Calculated properties

LiNbO3 (space group R3c), LiNbO3-type structure, in tension along [10-1-1], other stresses relaxed by r2SCAN meta-GGA -> relative change in volume ΔV/V0 under 11.2% tensile strain 6.9 %, relative change in volume ΔV/V0 under 12.5% tensile strain 8.1 %
Ir (space group Fm-3m, no. 225), under uniaxial tension along [110], all other stress components relaxed by r2SCAN meta-GGA -> relative change in volume ΔV/V0 under 1% tensile strain 0.5 %, relative change in volume ΔV/V0 under 2.5% tensile strain 1.3 %, relative change in volume ΔV/V0 under 5% tensile strain 2.6 %, relative change in volume ΔV/V0 under 7.5% tensile strain 3.6 %
GaAs (space group F-43m, no. 216), ordered alloy with Si on 1 of 8 As sites, charge-neutral Ga8As7Si cell with F-43m symmetry, under [111] uniaxial tensile stress, remaining stresses zero by r2SCAN meta-GGA -> relative change in volume ΔV/V0 under 1% tensile strain 0.5 %, relative change in volume ΔV/V0 under 2.5% tensile strain 1.4 %, relative change in volume ΔV/V0 under 5% tensile strain 2.9 %, relative change in volume ΔV/V0 under 7.5% tensile strain 4.6 %, relative change in volume ΔV/V0 under 10% tensile strain 6.4 %, relative change in volume ΔV/V0 under 12.5% tensile strain 8.4 %
AlN (space group P6_3mc, no. 186), hexagonal wurtzite, uniaxial [2-1-10] tension superimposed on a constant hydrostatic tensile preload of 2 GPa, other stresses relaxed, stress and strain zeroed after preloading by r2SCAN meta-GGA -> relative change in volume ΔV/V0 under 1% tensile strain 0.5 %, relative change in volume ΔV/V0 under 2.5% tensile strain 1.3 %, relative change in volume ΔV/V0 under 5% tensile strain 2.4 %, relative change in volume ΔV/V0 under 7.5% tensile strain 3.3 %, relative change in volume ΔV/V0 under 10% tensile strain 4.2 %, relative change in volume ΔV/V0 under 12.5% tensile strain 4.6 %
GaN (space group P6_3mc, no. 186), hexagonal wurtzite, shear plane (11-20), shear direction [0001], cell otherwise free to deform by r2SCAN meta-GGA -> ΔV/V0 at shear strain γ = 1.4% 0.0 %, ΔV/V0 at shear strain γ = 3.5% 0.0 %, ΔV/V0 at shear strain γ = 7% -0.1 %, ΔV/V0 at shear strain γ = 10.5% -0.2 %, ΔV/V0 at shear strain γ = 14% -0.4 %, ΔV/V0 at shear strain γ = 17.5% -0.6 %
Al2O3 (space group R-3c, no. 167), α-Al2O3 structure type, shear plane (11-20), shear direction [1-100], other σij = 0 by r2SCAN meta-GGA (remark: past the first instability in r2SCAN) -> ΔV/V0 at shear strain γ = 17.5% 2.0 %, ΔV/V0 at shear strain γ = 19.2% 2.8 %, ΔV/V0 at shear strain γ = 21% 3.6 %
Si (space group Fd-3m, no. 227), ordered alloy with Sn on 1 of 16 Si sites, F-43m Si15Sn cell, zero net charge, (111)[11-2] shear deformation with all other strains free to relax by r2SCAN meta-GGA -> ΔV/V0 at shear strain γ = 21% -1.6 %, ΔV/V0 at shear strain γ = 24.5% -2.3 %, ΔV/V0 at shear strain γ = 28% -3.0 %, ΔV/V0 at shear strain γ = 31.5% -3.8 %, ΔV/V0 at shear strain γ = 35% -4.7 %, ΔV/V0 at shear strain γ = 38.5% -5.7 %
Rh (space group Fm-3m, no. 225), under equibiaxial tensile strain in the (100) plane, relaxed along the normal by r2SCAN meta-GGA (remark: run without spin, though a magnetic state lies lower at the highest stress) -> ΔV/V0 at 0.8% biaxial strain 0.9 %, ΔV/V0 at 2% biaxial strain 2.2 %, ΔV/V0 at 4% biaxial strain 4.4 %, ΔV/V0 at 6% biaxial strain 6.4 %
CoSi2 (space group Fm-3m, no. 225), cubic fluorite, compressed along [111] with the remaining strain components free to relax by r2SCAN meta-GGA (remark: past the first instability in r2SCAN) -> change in volume when compressed to 19.3% strain -8.9 %, change in volume when compressed to 19.7% strain -8.9 %, change in volume when compressed to 20% strain -8.8 %, change in volume when compressed to 20.5% strain -8.8 %, change in volume when compressed to 21% strain -8.7 %, change in volume when compressed to 22% strain -6.9 %
Ge (space group Fd-3m, no. 227), under equibiaxial tensile strain in the (111) plane, relaxed along the normal by r2SCAN meta-GGA -> ΔV/V0 at 0.8% biaxial strain 1.3 %, ΔV/V0 at 2% biaxial strain 3.4 %, ΔV/V0 at 4% biaxial strain 6.8 %, ΔV/V0 at 6% biaxial strain 10.2 %, ΔV/V0 at 8% biaxial strain 13.6 %, ΔV/V0 at 10% biaxial strain 17.3 %
Si3N4 (space group P6_3/m, no. 176), β-Si3N4 structure, uniaxial tensile stress along [10-11] by r2SCAN meta-GGA -> relative change in volume ΔV/V0 under 15% tensile strain 7.1 %, relative change in volume ΔV/V0 under 17.5% tensile strain 8.5 %, relative change in volume ΔV/V0 under 20% tensile strain 9.9 %, relative change in volume ΔV/V0 under 22.5% tensile strain 11.5 %, relative change in volume ΔV/V0 under 24% tensile strain 12.8 %, relative change in volume ΔV/V0 under 25% tensile strain 13.6 %
SiO2 (space group P3_121, no. 152), α-quartz structure, uniaxial tension along [2-1-10], all other stress components relaxed by r2SCAN meta-GGA (remark: past the first instability in r2SCAN) -> relative change in volume ΔV/V0 under 35% tensile strain 14.9 %, relative change in volume ΔV/V0 under 36.2% tensile strain 15.1 %